| compound | case | functional | remark | net number of Mo atoms deposited per unit area per cycle at 100 °C [atoms/nm²] | net number of Si atoms deposited per unit area per cycle at 100 °C [atoms/nm²] | net number of Mo atoms deposited per unit area per cycle at 200 °C [atoms/nm²] | net number of Si atoms deposited per unit area per cycle at 200 °C [atoms/nm²] | net number of Mo atoms deposited per unit area per cycle at 300 °C [atoms/nm²] | net number of Si atoms deposited per unit area per cycle at 300 °C [atoms/nm²] |
|---|---|---|---|---|---|---|---|---|---|
| thermal ALD process for Mo<sub>5</sub>Si<sub>3</sub> with MoCl<sub>4</sub> as the first precursor and Si<sub>3</sub>H<sub>8</sub> as the second reactant on Si-terminated Mo<sub>5</sub>Si<sub>3</sub>(110) | doses: 10 Pa for 2 s then 100 Pa for 10 s, with 5 s purges | a mean-field microkinetic model on rev-vdW-DF2 (worse than guessing on published processes) | this model missed its lab check; some by-products' volatility is assumed; no growth of Mo5Si3; that may be false, as this functional puts deposition too far uphill | 0.00 | 0.00 | 0.00 | 0.00 | 0.040 | 0.080 |